Calculated properties

Mg8Pd2Sn3(1 0 0) (Cmmm), slab thickness = 8.7 Å; HSE06 (remark: doubtful: it includes the strain energy of another functional's geometry); E_surf: 0.52 J m⁻²
BaAg2SiSTe3 (P1), Bi_Te center (site 3 of 3), 8.33% Bi doping; r2SCAN; unit-cell parameter a: 6.528 Å; lattice parameter b: 6.867 Å; unit-cell edge length c: 7.012 Å; ⟨d_NN⟩ (dopant site, 3-fold coordination): 2.809 Å; atomic volume change ΔΩ/Ω_0: 0.214 %
RhSb3Se4S4 (C2/m); rev-vdW-DF2; average volume per atom: 23.6 Å³/atom
K2In2AsP (P-1); HSE06; theoretical band gap: 0.98 eV
K2CaSn2S4(0 1 0) (C2/m), slab thickness = 6.0 Å; PBEsol; E_surf: 0.40 J m⁻²
Sc2ZrO(11-20) (P63/mmc), slab thickness = 7.9 Å; MACE-MPA-0 (machine-learned potential); E_surf: 1.46 J m⁻²
Mn2SnS4 (Cmmm), Br substituting for S (5-fold site), 1 in 16; PBEsol; density of electronic states g(E) within roughly 0.4 eV on either side of the Fermi level: 0.161 states/eV per atom; total magnetic moment per cell: 0.000 Bohr magnetons; maximum atom-resolved spin moment: 4.135 Bohr magnetons
Al5P4Sb (R3m), Se_P center (site 1 of 4), 1/12 substitution; HLE16; theoretical max. energy gap near E_F: 1.107 eV; theoretical energy of the lowest unoccupied state relative to the highest occupied state: 0.000 eV
Y2Pt2In (P4/mbm); r2SCAN; unit-cell parameter a: 7.766 Å; unit-cell edge length c: 3.643 Å; theoretical density: 10.32 g/cm^3; mean distance to the closest neighbouring atom: 2.889 Å; shortest nearest-neighbor distance: 2.850 Å
LiCdBO3(0 0 1) (P-1), slab thickness = 5.5 Å; HSE06; electron affinity: 2.42 eV
MgNbPd6 (P4/mmm), neutral Pd vacancy (next to 4 Mg and 8 Pd), 32-atom cell, from the pure elements; r2SCAN; E_form: 1.71 eV
Ru3Ir (Pmmn); WC; density of electronic states g(E) within roughly 0.2 eV on either side of the Fermi level: 0.835 states/eV per atom